Computed values

tetra-auricupride (AuCu), (110) facet, 8.0-Å-thick slab
functional: MACE-MPA-0 (machine-learned potential)
surface energy per unit area: 1.00 J/m2

CoPd2Ni (Pmm2), (110) facet, 10.6-Å-thick slab
functional: SevenNet-l3i5 (machine-learned potential)
surface energy per unit area: 1.28 J/m2

Ni2MgSn (Fm-3m)
functional: DFT (PBEsol)
density of states within about 0.2 eV of the Fermi energy: 0.492 states/eV per atom
mean carrier speed at the Fermi energy: 6.572 10⁵ m/s

ordered Ba0.5Sr0.5TiO3 (P4/mmm)
functional: DFT (PBEsol)
atomic volume: 12.1 Å3/atom